Computed values

anatase O₂Ti, Co_{Ti} defect, charge -1, spin 2, about Cs symmetry, nucleus: Ti with 6 O at 1.92 to 1.99 Å, 3.7 Å from the atom with the most spin / r2SCAN on HSE06 geometries (remark: hardly checked against measurements for such a metal; in a test radical the isotropic part was over 25% off the all-electron value) / A_iso(⁴⁷Ti): -1.42 MHz / ⁴⁷Ti anisotropic hyperfine coupling b (A∥ = a + 2b): -0.36 MHz